Simulation summary

an extra Cl atom in amorphous Ru80P20 (in one cell, at the most stable site, with nearby atoms Ru 2.31, Ru 2.34, Ru 2.38, Ru 2.47, Ru 2.56, Ru 2.79 Å away, without zero-point energy) was studied in PBEsol on rescaled r2SCAN geometries (remark: not checked against measurements; a most stable site has a host atom moved to another place, and a lower one may have been missed; a learned potential made the glass), where its solution energy per atom at the energetically most favourable site, relative to Cl2(g) equals 1.37 eV.
Within RPBE//rev-vdW-DF2, CH3 on Al/Co-terminated CoAl(110) with 3.3 preadsorbed PF3 per nm² (0.91 nm² of surface per periodic cell) (remark: the same calculation in rev-vdW-DF2 missed its lab check on clean surfaces) is found to have a binding energy to the surface (negative if bound) of -1.66 eV and a change in adsorption energy relative to the clean surface (positive = weaker binding) of 0.03 eV.
A surface Zr atom (bonded to 6 O, and to Cl of the adsorbate; 1.3 Å below the adsorbate-free surface's top heavy atom) beside the adsorbed product of the step O-H* + AlMe2Cl → O-AlMeCl* + CH4 on hydroxylated m-ZrO2(-111) at a bridging OH coverage of 4.5 nm⁻² (surface coverage 0.75 nm⁻²) was studied in r2SCAN+rVV10 (remark: the product may have lower forms), where its shortest Zr–O bond length equals 2.02 Å, its maximum bond distance r_max(Zr–O) equals 2.27 Å and its substrate–adsorbate bond distance d(Zr–Cl) equals 2.79 Å.
an SnS-type monolayer of PbSnSe2 (Sn and Se above, Pb and Se below) (in a form with the polar displacement along the diagonal, on its own relaxed lattice) was studied in r2SCAN+rVV10 (remark: not checked against measurements), where its energy relative to the polar phase equals 4.22 meV per 4-atom cell.
Within HSE06 hybrid DFT, interstitial O near the interface of SiO2 on Si(111) (2.9 Å into the amorphous SiO2 from interface 1, bonded to 1 O + 1 Si at charge 0, bonded to 2 Si at charge -2) (remark: one site in one model) is found to have a total spin magnetic moment (q = -1) of 1 Bohr magnetons, a shortest bond length of the O atom, to Si, charge state -1 of 1.645 Å, an IAO charge on the oxygen atom (q = -1) of -0.57 e and a largest atomic Hirshfeld spin population, on O, charge state -1 of 0.79 Bohr magnetons.
Within rev-vdW-DF2, ZnO(10-10)-supported Mn_2 (clean surface, wurtzite phase) (most stable configuration found, no reaction with the surface) (remark: the same calculation in r2SCAN+rVV10 missed its lab check; the intact adatom is only metastable) is found to have an energy per atom to break the cluster up completely into isolated adatoms on the surface of 0.17 eV and a dissociation energy for loss of one atom as an isolated adatom of 0.34 eV.
The recoil ejection of SiI from the surface of Si(111), with one H on each top Si atom, then modified (H replaced by I: 7.8 per nm²) (kick along the outward normal to the group SiI as a whole, which has 3 Si-Si bonds to the surface and whose Si lies 2.45 Å below the highest atom, 1.15 nm² cell at 0 K, one trajectory after a recoil of 29.07 eV, the departing fragment being the kicked atoms with any ligands that hung on them, less any that have broken away) was studied in r2SCAN molecular dynamics, where its force pulling the departing fragment back at t = 8.79 fs equals 2.89 eV/Å, its force pulling the departing fragment back at t = 17.8 fs equals 3.99 eV/Å, its force pulling the departing fragment back at t = 26.89 fs equals 2.79 eV/Å, its force pulling the departing fragment back at t = 36.05 fs equals 1.95 eV/Å, its force pulling the departing fragment back at t = 45.33 fs equals 1.45 eV/Å and its force pulling the departing fragment back at t = 54.75 fs equals 1.39 eV/Å.
An ordered monolayer of the sulfonic acid C18H38O3S (R-SO3H → RSO3* + H*, R = octadecyl, H* on a surface anion) on unmodified AlN (10-10) surface (molecules packed at 4.32 per nm², 2 to a cell) was studied in BEEF-vdW on rev-vdW-DF2 geometries (remark: this kind of calculation missed its lab check; such changes were mostly too negative), where its Φ_coated − Φ_uncoated (step in E_vac at zero band bending) equals -0.61 eV.
Within PBEsol on r2SCAN geometries, the recoil ejection of F from the surface of rearranged form of amorphous InGaZnO4 with OH, then modified (OH replaced by F: 1.7 per nm²) (kick along the outward normal to the F atom, which has 1 F-In bond to the surface and lies 0.55 Å below the highest atom, 1.16 nm² cell at 0 K) (remark: not checked against measurements; a learned potential made the glass) is found to have an unrelaxed removal energy of neutral F (all atoms fixed) of 5.25 eV.
a Ga-site vacancy close to the interface of SiO2 on the polar Al0.25Ga0.75N faces (5.8 Å into the Al0.25Ga0.75N from interface 1, the metal face, (0001), of Al0.25Ga0.75N against SiO2, at a site bonded to 4 N, Fermi level at the VBM of Al0.25Ga0.75N, against α-Ga) was studied in HSE06 hybrid DFT (remark: one site in one model; the defect moves or rebonds away from this site; not converged with the cell's size; an unsure charge correction; a hybrid's energy for a metal is a doubtful reference; not checked against measurements), where its E^f (q = +4) equals 4.51 eV.
Within HSE06 ΔSCF on r2SCAN+rVV10 geometries, a surface F atom (bonded to Al, and to Mg of the adsorbate; 0.2 Å above the adsorbate-free surface's top heavy atom; one of 2 alike) beside intact adsorbed MgCp2 on a-Al2O3 (7.2 F/nm²) (surface coverage 0.90 nm⁻²) (remark: its lab check passed, but had no case like this; one small patch, and a learned potential made the glass; the surface is metastable, as it has a lower form; partly dissociated, with a bond stretched by over 18%; a bond of the surface opens) is found to have a F 1s BE (vs. E_vac of the adsorbate-free surface, one-point calibration to experiment) of 692.93 eV.
Interstitial Zn in diamond-cubic Ge (Fd-3m) (at the measured lattice, charge +1, spin 1/2, about Td symmetry, nucleus: Zn with 10 Ge at 2.56 to 2.88 Å, part of the defect and with the most spin) was studied in PBEsol on HSE06 geometries (remark: probably depends on the cell's size; the isotropic part lacks core polarization), where its isotropic hyperfine coupling constant of ⁶⁷Zn equals 683 MHz and its axial hyperfine parameter b(⁶⁷Zn) (where A∥ = a + 2b) equals 0.00 MHz.
The oxygen-magnesium pair (O_{C}–Mg_{C}) in cubic diamond (carbon) (charge 0, spin 1, about Cs symmetry, nucleus: C with 4 C at 1.53 to 1.55 Å, 6.61 Å from the atom with the most spin) was studied in DD-PBE0 on HSE06 geometries (remark: the ground state is unsure), where its ¹³C Fermi contact term a equals 11.5 MHz, its b(¹³C) (where A∥ = a + 2b) equals 2.13 MHz and its net unpaired spin inside the atomic Voronoi polyhedron equals 0.032 electrons.
Within ωB97M-V/SMD//B3LYP-D4, the intermediate in the aqueous oxidation of the Si-Si bond of SiF3-Si(SiH3)(GeH3)2 (a cluster model of SiGe) by HO2⁻ (3 further explicit waters, etchant at 1 mol/L, multistep oxidation; at this point: adduct) is found to have a Wiberg bond index of the Si–Si bond to the leaving group of 0.82, an intrinsic atomic orbital (IAO) charge on the Si center of 1.70 e, an IAO charge on the leaving Si of -0.19 e and a WBI of the newly formed Si–O bond of 0.55.
Within PW6B95-D3(BJ)//ωB97X-D3(BJ), Ta(CH3O)3F2 + CH3OH → Ta(CH3O)4F + HF (gas-phase protonolysis) (remark: the same calculation in ωB97M-V missed its lab check on transition metals' reaction enthalpies) is found to have a ΔH_r(T = 298 K) of 30.2 kJ/mol.
Within HSE06 hybrid DFT, an O vacancy near the interface of amorphous ZrO2 on amorphous SiO2 (5.7 Å into the amorphous ZrO2 from interface 2, at a site bonded to 3 Zr) (remark: one site in one model) is found to have a total spin magnetic moment (q = 0) of 0.00 Bohr magnetons and a minimum Zr–Zr distance across the vacancy (q = 0) of 3.18 Å.
A molybdenum atom occupying a gallium lattice site (Mo_{Ga}) in zinc-blende gallium(III) arsenide (lowest-energy configuration for each charge state) was studied in HSE06 hybrid DFT, where its ΔE_f (q = -1, E_F = E_VBM) at a hydrostatic volume change ΔV/V_0 = -1.5% equals 15 meV, its formation energy shift for q = -1 at E_F = E_V under -2% in-plane biaxial strain on (001), energetically preferred orientation equals -66 meV and its change in defect formation energy at -1% strain under uniaxial stress along [110] for charge state -1, most favorable orientation, Fermi level at the VBM equals -55 meV.
Within r2SCAN meta-GGA, the oxygen-nitrogen pair (O_{P}–N_{P}) in zinc-blende gallium(III) phosphide (F-43m) (charge +1, Cs symmetry, local vibrational mode: the highest of 6, mainly a stretch of Ga-N) is found to have an isotopic shift in harmonic frequency on replacing the defect's ¹⁴N with ¹⁵N of -16.9 cm-1.
Within harmonic transition-state theory on optB88-vdW//rev-vdW-DF2, the elementary step cyclo[CH2CH2CH2CH2CH2CH2CHCH]* → cyclo[CH2CH2CH2CHCH2CH2CHCH]* + H* on the Al/Cu-terminated θ-CuAl2(101) surface (remark: the same calculation in rev-vdW-DF2 missed its lab check on barriers) is found to have a lg(k_fwd/s⁻¹) at 200 °C of -2.9, a lg(k_fwd/s⁻¹) at 300 °C of -0.2, a lg(k_fwd/s⁻¹) at 400 °C of 1.8, a log10 of the reverse rate coefficient in s⁻¹ per surface site at 300 °C, for unit coverages of the reacting species of 1.0 and a log10 of the reactive sticking probability at 300 °C of -10.7.
Within r2SCAN meta-GGA, polar Pca2₁ ZrO2 containing Ca on 6.25% of cation sites together with compensating O-site vacancies on 3.12% of O sites ((111)-oriented film, ε = 0% (biaxial), one Zr30Ca2O62 special quasirandom structure, monodomain, x1 along the long cell axis, x3 along P referenced to fluorite) (remark: not checked against measurements; the polar phase is strongly distorted) is found to have a C44 of 69 GPa, a C55 of 56 GPa and a C66 of 80 GPa.
Within TASK, an O-vacancy–H complex near the interface of HfO2 on SiO2 on Si(001) (model 2) (in amorphous SiO2, 0.8 Å from interface 1, where the upper (001) face of Si meets SiO2) (remark: one site in one model; shallow levels aren't counted; the passivant doesn't stay bonded at the defect; its depth differs with its charge) is found to have an equilibrium charge state at E_F = E_VBM of Si of 1 e and an equilibrium defect charge for the Fermi level at E_C of Si of -1 e.
A Ga atom (with a share of the trapped electrons; neighbours O at 1.88, 1.90 and 1.97 Å; nearest metal Ga at 2.49 Å; 1.21 Å from the defect) at an O vacancy (charge 0; the missing O was bonded to 3 Ga; nearest metals Ga at 1.2 Å, Ga at 1.7 Å, Ga at 2.6 Å, Ga at 3.1 Å and Ga at 3.1 Å) in amorphous gallium-zinc oxide (5:1 Ga:Zn) was studied in r2SCAN meta-GGA (remark: such values missed their lab check; a learned potential made the glass; includes a lasting rearrangement of the glass), where its quadrupole interaction constant C_Q of the ⁷¹Ga nucleus equals 26.4 MHz and its asymmetry η_Q of the quadrupole coupling tensor equals 0.71.
a single Co adatom on Cu(100) with Cr in a quarter of its top layer was studied in DFT (PBEsol) (remark: the added element's arrangement is assumed), where its shortest adatom–Cu bond length at the saddle point of the hop with the lowest activation energy equals 2.24 Å, its vertical distance above the clean surface's outermost atom at the saddle of the minimum-barrier hop equals 1.49 Å, its Bader charge at the saddle point for the most favorable hop equals 0.00 e and its abs(m_s) of the adatom from Hirshfeld partitioning, saddle point of the lowest-barrier hop equals 1.92 Bohr magnetons.
Within HSE06 on r2SCAN geometries, an In atom (bonded to 6 O; 2.67 Å from the defect) at interstitial H (charge +1; as a hydroxyl; nearest metals Zn at 2.4 Å, Ga at 2.6 Å, In at 2.7 Å, Ga at 2.9 Å and Ga at 3.3 Å) in amorphous oxide with a metal composition of In:Ga:Zn = 1:4:1 (remark: such values missed their lab check, which had only other elements; a learned potential made the glass) is found to have a C_Q (e²qQ/h) of ¹¹⁵In of -68 MHz.
near-interface C_O with added H in a-SiO2/a-InGaZnO4 (model 2) (1.7 angstroms inside the SiO2 (amorphous) from interface 1) was studied in HSE06 hybrid DFT (remark: one site in one model; the passivant doesn't stay bonded at the defect), where its total spin magnetic moment (q = +5) equals 0.00 Bohr magnetons.
The nearest metal to an H on metal at an O vacancy holding one H (charge -1; with two electrons trapped on metals) in amorphous oxide with a metal composition of In:Ga:Zn = 2:3:1 was studied in HSE06 on r2SCAN geometries (remark: such values missed their lab check, which had only other elements; a learned potential made the glass; most sites are probably less stable than at charge +1), where its 5-site mean of the magnitude of C_Q = eQV_zz/h for In-115 where the atom in question is In equals 345 MHz, its smallest absolute ¹¹⁵In quadrupole coupling constant C_Q among 5 sites where the atom is In equals 198 MHz, its ¹¹⁵In nuclear quadrupole coupling constant C_Q (absolute value, maximum over 5 indium sites) equals 471 MHz and its standard deviation (1σ) of the magnitude of the ¹¹⁵In quadrupolar coupling constant C_Q over 5 In sites equals 99 MHz.
Within harmonic transition-state theory on rev-vdW-DF2, the H-transfer step from adsorbed CH2CHCH to the Rh(100) surface, CH2CHCH* → CHCHCH* + H* (remark: this method missed its lab check on barriers) is found to have a lg(k_fwd/s⁻¹) at 200 °C of 11.1, a lg(k_fwd/s⁻¹) at 300 °C of 11.5, a lg(k_fwd/s⁻¹) at 400 °C of 11.7 and a log10 of the reverse rate coefficient in s⁻¹ per surface site at 300 °C, for unit coverages of the reacting species of 8.3.
Within ωB97M-V/C-PCM//B3LYP-D4, rupture of the Sc-N linkage in the Sc(OH)F(H2O)-NHSc(OH)2(H2O) cluster (a model of ScN) by H2O2 with its O-O bond intact, in water (with 3 more explicit water molecules and 1 mol dm⁻³ etchant, entering group attaches to the metal first, not the most favourable route found) (remark: this method missed its lab check; the metal has fewer neighbors than in many solids, so may react far more easily than its film; the metal may hold too few waters; ωB97M-V's barriers on metals are below measured ones; forms with a further bridge, which can be much lower, were left out) is found to have a Gibbs free energy of activation ΔG‡ at 25 °C for the greatest climb from the reactants or any previously reached minimum of 60.9 kJ/mol.
Within HISS, an O-decorated N vacancy near the SiO2/Si3N4 interface (1.8 angstroms inside the Si3N4 (amorphous) from interface 1) (remark: one site in one model; a metastable level in HSE06; the same calculation in HSE06 missed its lab check) is found to have a thermodynamic transition level ε(+1/0) relative to the valence band maximum of amorphous Si3N4 of 3.14 eV and a thermodynamic transition level ε(0/-1) relative to the valence band maximum of amorphous Si3N4 of 3.01 eV.
Within r2SCAN on HSE06 geometries, Si on C's site next to Ti on Si's site in 4H-SiC (P63mc) (4H polytype, charge -1, spin 1/2, on the quasi-cubic site of C and the quasi-cubic site of Si, about Cs symmetry, nucleus: C with 4 Si at 1.87 to 1.89 Å, 3.99 Å from the atom with the most spin, mean of 2 alike) (remark: a mean over unlike nuclei or directions; in a test radical the isotropic part was over 25% off the all-electron value) is found to have a ¹³C Fermi contact term a of 28.8 MHz and a b(¹³C) (where A∥ = a + 2b) of 1.05 MHz.
The fluorine-phosphorus pair (F_{i}–P_{N}) in wurtzite gallium(III) nitride (P63mc) (net spin moment: 0 μB for charge +1, 1 μB for charge 0) was studied in HISS (remark: one charge is never the lowest (negative U); such values missed their lab check), where its reorganization energy in charge state +1, from the optimized geometry of charge state 0 equals 1.93 eV and its reorganization energy in charge state 0, from the optimized geometry of charge state +1 equals 2.20 eV.
Within HSE06 on r2SCAN geometries, an O atom (neighbours In at 2.10 Å (which has 4 O), In at 2.11 Å (5 O), In at 2.11 Å (5 O); 2.68 Å from the defect) at an O vacancy holding one H (charge -1; as H on metal; the missing O was bonded to 4 In; nearest metals In at 1.8 Å, In at 2.1 Å, In at 2.5 Å, In at 2.5 Å and Ga at 3.4 Å) in amorphous oxide with a metal composition of In:Ga:Zn = 4:1:1 (remark: such values missed their lab check; a learned potential made the glass; it may ionize in a larger cell; metals trap two of the electrons, and in HSE06 such forms are almost never as stable as charge +1) is found to have a ¹⁷O quadrupole coupling constant (C_Q) of 5.12 MHz and an asymmetry η_Q of the quadrupole coupling tensor of 0.17.